First-principles data

Q: What does r2SCAN meta-GGA give for orthorhombic ReIrAs4 (P21212, #18)?
A: The enthalpy of formation is -0.30 eV/atom.

Q: What does DFT (PBEsol) give for tetragonal Sc3ZrSb2 (I4/mmm, #139)?
A: The enthalpy of formation is -0.82 eV/atom.